Computed values

Crystal, Space group, Functional, Result
Cs₂Bi₂MnS₅, Pnma, r2SCAN+rVV10, centroid of the occupied Mn 3d PDOS (E_VBM = 0) -2.11 eV; electron occupation of the 3p subshell per sulfur atom 4.9; centroid of the occupied S 3p PDOS (E_VBM = 0) -2.03 eV
Fe₂SnBr₆Cl₂, P3̄, r2SCAN+U+rVV10, centroid of the occupied Br 4p PDOS (E_VBM = 0) -2.15 eV; electron occupation of the 3p subshell per chlorine atom 5.5; centroid of the occupied Cl 3p PDOS (E_VBM = 0) -1.95 eV
Mo₃Te₂Se₇Br₁₀, P1̄, r2SCAN+rVV10, centroid of the occupied Se 4p PDOS (E_VBM = 0) -3.28 eV; electron occupation of the 4p subshell per bromine atom 5.3; centroid of the occupied Br 4p PDOS (E_VBM = 0) -2.31 eV
BaLaAgTe2Se, Cmcm, r2SCAN+rVV10, centroid of the occupied Se 4p PDOS (E_VBM = 0) -2.45 eV
CsUI6, R-3, r2SCAN+U, centroid of the occupied I 5p PDOS (E_VBM = 0) -1.21 eV
Ba₂Cu₂HfSe₅, C2/m, r2SCAN+rVV10, centroid of the occupied Se 4p PDOS (E_VBM = 0) -3.28 eV
Rb₂NaUI₆, P2₁/c, r2SCAN+U, centroid of the occupied I 5p PDOS (E_VBM = 0) -2.36 eV
BaYCuTeSe₂, Cmcm, r2SCAN+rVV10, centroid of the occupied Te 5s PDOS (E_VBM = 0) -11.16 eV; electron occupation of the 5p subshell per tellurium atom 4.9; centroid of the occupied Te 5p PDOS (E_VBM = 0) -2.78 eV; electron occupation of the 4p subshell per selenium atom 5.0; centroid of the occupied Se 4p PDOS (E_VBM = 0) -2.79 eV
Ag3SbS4, Pmn21, DFT (r2SCAN), centroid of the occupied S 3p PDOS (E_VBM = 0) -3.14 eV
TlZnInCl₆, P312, r2SCAN+rVV10, centroid of the occupied In 5s PDOS (E_VBM = 0) -6.78 eV; electron occupation of the 5p subshell per indium atom 1.4; electron occupation of the 3p subshell per chlorine atom 5.5; centroid of the occupied Cl 3p PDOS (E_VBM = 0) -2.10 eV
Cs₂K₃NpS₆, C2/m, r2SCAN+rVV10, centroid of the occupied Np 5f PDOS (E_VBM = 0) -1.17 eV; electron occupation of the 3p subshell per sulfur atom 4.7; centroid of the occupied S 3p PDOS (E_VBM = 0) -1.37 eV
demicheleite-(Cl) (bismuth sulfochloride), -, r2SCAN+rVV10, centroid of the occupied Cl 3p PDOS (E_VBM = 0) -2.22 eV
In₂VBr₅, Fmm2, r2SCAN+U+rVV10, centroid of the occupied Br 4p PDOS (E_VBM = 0) -2.50 eV
Cs₂SnS₃, C2/m, r2SCAN+rVV10, centroid of the occupied S 3p PDOS (E_VBM = 0) -1.12 eV
Cs₂HgAlBr₅, I4mm, r2SCAN+rVV10, centroid of the occupied Br 4p PDOS (E_VBM = 0) -1.66 eV
Ba₂MnZrS₅, Cmc2₁, r2SCAN+rVV10, centroid of the occupied S 3p PDOS (E_VBM = 0) -2.27 eV
KGaBr3, P21/m, r2SCAN+rVV10, centroid of the occupied Br 4p PDOS (E_VBM = 0) -1.54 eV
K₂SrCeSe₄, P2/m, r2SCAN+rVV10, centroid of the occupied Se 4p PDOS (E_VBM = 0) -1.17 eV
CdAl₂Te₂Se₂, P1, r2SCAN+rVV10, centroid of the occupied Te 5p PDOS (E_VBM = 0) -1.84 eV; electron occupation of the 4p subshell per selenium atom 4.7; centroid of the occupied Se 4p PDOS (E_VBM = 0) -2.48 eV
La₅C₂I₉, P1̄, r2SCAN+rVV10, centroid of the occupied I 5p PDOS (E_VBM = 0) -3.23 eV
LiUI₄Cl₂, C2, r2SCAN+rVV10, centroid of the occupied Cl 3p PDOS (E_VBM = 0) -3.12 eV
LaHCl₂, R3m, r2SCAN+rVV10, centroid of the occupied Cl 3p PDOS (E_VBM = 0) -1.68 eV
C26H26Cl4P2W, P-1, r2SCAN+rVV10, centroid of the occupied Cl 3p PDOS (E_VBM = 0) -3.25 eV
C12H14Br2SiZr, C2/c, r2SCAN+rVV10, centroid of the occupied Br 4p PDOS (E_VBM = 0) -1.66 eV
Ag₂AuPSe₄, I4̄, r2SCAN+rVV10, centroid of the occupied Se 4p PDOS (E_VBM = 0) -3.43 eV
Ba3InP3, Pnma, r2SCAN+rVV10, centroid of the occupied P 3p PDOS (E_VBM = 0) -1.26 eV
Tl5Se2I, I4/mcm, r2SCAN+rVV10, centroid of the occupied I 5p PDOS (E_VBM = 0) -2.81 eV
BaLaAgTeSe₂, Cmcm, r2SCAN+rVV10, centroid of the occupied La 4f PDOS (E_VBM = 0) -1.18 eV; electron occupation of the 5s subshell per tellurium atom 1.8; centroid of the occupied Te 5s PDOS (E_VBM = 0) -10.48 eV; electron occupation of the 5p subshell per tellurium atom 4.9; centroid of the occupied Te 5p PDOS (E_VBM = 0) -1.99 eV; electron occupation of the 4p subshell per selenium atom 4.9
AcHS, P6₃/mmc, DFT (r2SCAN), centroid of the occupied S 3p PDOS (E_VBM = 0) -1.33 eV
KTl₂BiI₆, R3, r2SCAN+rVV10, centroid of the occupied Bi 6s PDOS (E_VBM = 0) -10.20 eV; electron occupation of the 6p subshell per bismuth atom 2.2; electron occupation of the 5p subshell per iodine atom 5.3; centroid of the occupied I 5p PDOS (E_VBM = 0) -1.27 eV
RbMn2PuI8, P-3, r2SCAN+U, centroid of the occupied Pu 5f PDOS (E_VBM = 0) -1.33 eV; electron occupation of the 5p subshell per iodine atom 5.4; centroid of the occupied I 5p PDOS (E_VBM = 0) -1.74 eV
Sn₄Te₃S, Pmn2₁, r2SCAN+rVV10, centroid of the occupied Te 5p PDOS (E_VBM = 0) -3.18 eV; electron occupation of the 3p subshell per sulfur atom 4.6; centroid of the occupied S 3p PDOS (E_VBM = 0) -3.65 eV